Computed values

crystal	system	method	remark	result
amorphous GeSe	reaction Ge-Se + HCl → Ge-Cl + H-Se of one molecule with one Ge-Se bond, at one 2.55 Å bond picked for a low transition state, with the attacked Ge bonded to 2 Se, and the leaving Se to 2 Ge at an angle of 107° to the bond, with the molecule beside it, before it reacts	r2SCAN+rVV10	a learned potential made the glass	distance from the attacked Ge to the leaving Se 2.70 Å; distance from the attacked Ge to the molecule's Cl 3.81 Å; distance from the molecule's Cl to the transferred H 1.36 Å; distance from the leaving Se to the transferred H 2.01 Å
glassy GeSe2	reaction Ge-Se + HBr → Ge-Br + H-Se of one molecule with one Ge-Se bond, at one 2.5 Å bond picked for a low transition state, with the attacked Ge bonded to 3 Se, and the leaving Se to 2 Ge at an angle of 93° to the bond, with the molecule beside it, before it reacts	r2SCAN+rVV10	a learned potential made the glass	distance from the attacked Ge to the leaving Se 2.51 Å; distance from the attacked Ge to the molecule's Br 7.47 Å; distance from the molecule's Br to the transferred H 1.45 Å; distance from the leaving Se to the transferred H 6.05 Å